Formula, Symmetry, System, Method, Remark, Y 3d BE shift referenced to the same crystallographic site in the pristine host [eV], Y 3d core-level shift with respect to the site-averaged pristine bulk value [eV]
cubic Y2O3, Ia-3, "interstitial H next to interstitial H, charge 0, atom: Y with 6 O at 2.23 to 2.36 Å and 1 H at 2.36 Å, 2.4 Å from the defect", PBEsol ΔSCF on r2SCAN geometries, "such values missed their lab check, which had only other elements", 0.09, 0.07